DFT results

formula  space group  case  theory  remark  result
rhombohedral AlLaO₃  -  N-Ca pair (N_{O}–Ca_{La})  HSE06 hybrid DFT  -  binding energy for Ca_{La}⁰ + N_{O}⁴⁺ → (Ca_{La}-N_{O})⁴⁺ (isolated defects minus complex) 2.17 eV; binding energy for Ca_{La}¹⁻ + N_{O}⁴⁺ → (Ca_{La}-N_{O})³⁺ (isolated defects minus complex) 1.85 eV; binding energy for Ca_{La}¹⁻ + N_{O}³⁺ → (Ca_{La}-N_{O})²⁺ (isolated defects minus complex) 0.94 eV; binding energy for Ca_{La}¹⁻ + N_{O}⁰ → (Ca_{La}-N_{O})¹⁻ (isolated defects minus complex) 0.03 eV; binding energy for Ca_{La}¹⁻ + N_{O}¹⁻ → (Ca_{La}-N_{O})²⁻ (isolated defects minus complex) -0.21 eV
cubic O₃Sc₂  -  Zr-N pair (Zr_{Sc}–N_{O})  HSE06 hybrid DFT  N_O–Zr_Sc(+5) has rearranged away from the named sites; N_O–Zr_Sc(+5) may not be converged  binding energy for N_{O}⁴⁺ + Zr_{Sc}¹⁺ → (N_{O}-Zr_{Sc})⁵⁺ (isolated defects minus complex) -1.20 eV
IrTe₂ (20-1)  C2/m  outermost layer Te, subsurface Te and Ir  r2SCAN meta-GGA  -  azimuthally averaged tensile surface stress 0.9 N/m
Sc0.75Y0.25AlO3  Pnma  random alloy  r2SCAN meta-GGA  -  mean atomic volume 9.5 A^3/atom